Calculated properties

Crystal  Space group  Theory  Bulk modulus [GPa]
Na2Li2TaNb3O12  R3  MACE-MPA-0 (machine-learned potential)  89
Cd8Zn4Se3S5Te4  P1  Stillinger-Weber (force field)  60
Hf2ZrS4TeSe  Cm  PET-OMAD-S+D3(BJ) (machine-learned potential)  42
Al3InSb3As  R3m  GGA-PBEsol  54